| Crystal | Case | Functional | Result |
|---|---|---|---|
| GaSb (110) surface, otherwise clean | reaction AsH2C(CH3)3(g) + CH3* → AsHC(CH3)3* + CH4(g) (exchange with a surface group; the molecule's H atom bonds to the surface group's C atom, and the rest of the molecule stays on the surface) at a surface Ga atom, Sb-H at a neighbouring site, 1.58 nm² periodic surface cell | r2SCAN+rVV10 | transition-state interatomic distance of the H–C bond made in the reaction 1.44 Å; TS bond length of the As–H bond that is cleaved 1.84 Å; TS bond length of the Ga–C bond that is cleaved 2.18 Å; lower-bound estimate of the transition structure's imaginary frequency 1180 cm-1 |
| hydroxylated cubic bixbyite Y2O3(111) with 3.1 bridging OH groups per nm² | reaction O-H* + ZnEt2 → O-ZnEt* + C2H6 (first ligand exchange), surface supercell of 1.94 nm² | r2SCAN+rVV10 | transition-state interatomic distance of the H–C bond made in the reaction 1.38 Å; transition-state interatomic distance of the Zn–O bond made in the reaction 2.93 Å; TS bond length of the O–H bond that is cleaved 1.30 Å; TS bond length of the Zn–C bond that is cleaved 2.18 Å; lower-bound estimate of the transition structure's imaginary frequency 1235 cm-1 |
| otherwise H-terminated GaN(0001) | reaction H2O(g) + CH3* → OH* + CH4(g) (exchange with a surface group; the molecule's H atom bonds to the surface group's C atom, and the rest of the molecule stays on the surface) at a surface Ga atom, three-quarters of the surface atoms H-terminated, an adjacent Ga among them, A = 1.05 nm² per cell | r2SCAN+rVV10 | transition-state interatomic distance of the H–C bond made in the reaction 1.33 Å; TS bond length of the O–H bond that is cleaved 1.33 Å; TS bond length of the Ga–C bond that is cleaved 2.19 Å; lower-bound estimate of the transition structure's imaginary frequency 1068 cm-1 |